r2SCAN+rVV10 run on clean AlSb(110) surface, neutral Te atom on Sb's site, 1.61 nm² cell (remark: the reference's carrier lies at the surface, so it depends on that one's depth) finished: average length of the bonds to the host lattice formed by tellurium in the topmost atomic plane = 2.70 Å, average tellurium–host bond length (tellurium in the second atomic layer) = 2.74 Å, average bond distance ⟨r⟩ to the surrounding host atoms for Te in the third atomic plane = 2.77 Å, mean host–Te bond length, layer 4 = 2.76 Å, average bond length between a Te atom in the sixth atomic layer and its host neighbors = 2.75 Å